Calculated properties

MACE-MPA-0 (machine-learned potential) gives Fe2NiPdB4 (Pm, monoclinic) a lowest optical phonon frequency at Γ (imaginary shown as negative) of 134.7 cm⁻¹.

r2SCAN meta-GGA predicts that Cu2Sc3GaO8 (R-3m, rhombohedral) (+3% equibiaxial strain in (11-20), other strain components zero) has a largest local spin magnetic moment μ_spin of 0.680 μ_B, a strain-induced change in total energy of 22.43 meV atom⁻¹ and an average in-plane normal stress (+ tensile, − compressive) of 3.313 GPa.

DFT (PBEsol) gives Pt3NiSi4 (R3, rhombohedral) a ρ_calc of 11.29 g/cm³, a mean distance to the closest neighbouring atom of 2.389 angstrom, a unit-cell parameter a of 6.926 angstrom, a c-axis length of 8.036 angstrom and a mean distance between the platinum site and the 13 closest atoms of 2.814 angstrom.

MACE-MPA-0 (machine-learned potential) predicts that InGaN2 (P3m1, trigonal) (ε_biax = +2.4% in the (0001) plane) has a cell volume per atom of 14.4 A^3/atom.

DFT (PBE) predicts that K2ZnSiSe4 (I-4, tetragonal) has a m_e* of 0.29 m_0.

DFT (PBE) predicts that La2ScFeO6 (P4/mmm, tetragonal) has a ρ_calc of 6.319 g/cm³, a mean distance to the closest neighbouring atom of 2.105 angstrom, a unit-cell parameter a of 3.986 angstrom, a c-axis length of 7.849 angstrom and a mean distance between the iron site and the 6 closest atoms of 1.951 angstrom.

DFT (PBEsol) gives cubic cadmium sulfide (F-43m, cubic) (ε_biax = -0.75% in the (110) plane) a hole effective mass m_h* harmonically averaged over directions of 0.272 m_0, a strain-induced change in total energy of 0.917 meV atom⁻¹ and an average in-plane normal stress (+ tensile, − compressive) of -0.669 GPa. In experiments on unstrained CdS (P63mc), the hole mass is 0.8 m_e (300 K).

DFT (PBE) gives LaNdBi2 (R-3m, rhombohedral) (ε_biax = +1.5% in the (0001) plane) an average DOS within approximately ±0.2 eV of the Fermi level of 1.566 states/eV per atom, an average Fermi velocity of 1.220 10⁵ m/s, a DOS spin polarization near E_F of 84.00 %, a largest local spin magnetic moment μ_spin of 3.135 μ_B, a strain-induced change in total energy of 2.816 meV atom⁻¹ and an average in-plane normal stress (+ tensile, − compressive) of 0.851 GPa.

DFT (PBE) predicts that RhCuAl2 (Fm-3m, cubic) has a ΔH_f of -0.62 eV/atom.

SevenNet-l3i5 (machine-learned potential) predicts that LuYNi4Si4 (C2/m, monoclinic) has a lowest optical phonon frequency at Γ (imaginary shown as negative) of 96.34 cm⁻¹.

DFT (PBEsol) gives TaNbO5 (Pm, monoclinic) (remark: doubtful) a m_e* of 0.54 m_0.

HSE06@PBE gives a nanosheet of AgInI2 a theoretical E_g^dir of 2.869 eV.

r2SCAN meta-GGA predicts that a nanosheet of tungsten disulfide (in-plane ε_xx = ε_yy = +0.75%) has a lowest optical phonon frequency at Γ (imaginary shown as negative) of 291.2 cm⁻¹.

DFT (PBE) gives orthorhombic NiGe (Pnma) (-2% biaxial strain in the (010) plane) a longest Ni bond length in the first coordination shell of 2.815 angstrom and an ε_zz (z normal to the (010) plane) of 2.552 %.

r2SCAN meta-GGA gives RuCoSi4 (P4/mmm) a cell volume per atom of 13.6 A^3/atom.

r2SCAN meta-GGA predicts that Mg2CdZnO4 (Pm, monoclinic) (remark: doubtful: it includes the strain energy of another functional's geometry) has a ΔH_f of -2.15 eV/atom.

PET-OMAD-S (machine-learned potential) predicts that MnP-type PdGe (Pnma) (+3.6% shear strain between [100] and [001]) has a strain-induced change in total energy of 4.990 meV atom⁻¹ and a τ_shear of 2.749 GPa.

r2SCAN meta-GGA predicts that Ga2AlPAs2 (Pm) (-1% biaxial strain in the (001) plane) has a theoretical E_g^dir of 1.632 eV.

HSE06 hybrid DFT gives rock-salt GaN (Fm-3m) a theoretical E_g^dir of 3.658 eV. Measurements on GaN (wurtzite, P63mc) find a band gap of 3.4 eV (at Γ).

PBE+D3(BJ) predicts that Mo2SeTe3 (P3m1) has a hole effective mass m_h* harmonically averaged over directions of 1.675 m_0.

DFT (PBEsol) gives Mn2Co2N (P4/mmm, tetragonal) (ε_biax = -2% in the (110) plane) a cell volume per atom of 9.9 A^3/atom.

DFT-LDA predicts that dolomite-type MgB2SnO6 (remark: doubtful) has a hole effective mass m_h* harmonically averaged over directions of 2.339 m_0.

PBE0 predicts that PZT 50/50 (Pmm2, orthorhombic) (ε_biax = +1.5% in the (010) plane) has a theoretical E_g^dir of 4.360 eV.

DFT (PBE) predicts that YBiCr2O6 (R3, rhombohedral) has a cell volume per atom of 12.6 A^3/atom.